According to PBE, Ca<sub>2</sub>PbH<sub>6</sub> (P-3m1, #164) has a lowest optical phonon frequency at Γ (imaginary shown as negative) of 52.87 1/cm.
According to PET-OMAD-S+D3(BJ) (machine-learned potential), Mg<sub>6</sub>S<sub>2</sub>Se<sub>3</sub>Te (P3m1, #156) has a lowest optical phonon frequency at Γ (imaginary shown as negative) of 24.47 1/cm.
At the MACE-MPA-0 (machine-learned potential) level, InGa<sub>2</sub>PBi<sub>2</sub> (I-4m2, #119) (remark: doubtful: it relaxed to a cell whose proportions differ from the given one's by over 8%) shows a lowest optical phonon frequency at Γ (imaginary shown as negative) of 25.34 1/cm.
According to r2SCAN+rVV10, cubic BaF<sub>2</sub> has a lowest optical phonon frequency at Γ (imaginary shown as negative) of 198.3 1/cm.
According to SCAN, an isolated sheet of WSSe has a lowest optical phonon frequency at Γ (imaginary shown as negative) of 205.7 1/cm.
At the PBEsol level, RuNiSi4 (P4/mmm) shows a lowest optical phonon frequency at Γ (imaginary shown as negative) of 131.6 1/cm.
At the PBE+D3(BJ) level, InGaSSe (P-3m1, #164) shows a lowest optical phonon frequency at Γ (imaginary shown as negative) of 17.81 1/cm.
At the GFN1-xTB (tight binding) level, Ga<sub>2</sub>AlAs<sub>3</sub> (Imm2, #44) (+0.8% uniaxial strain along [010]) shows a lowest optical phonon frequency at Γ (imaginary shown as negative) of 61.36 1/cm.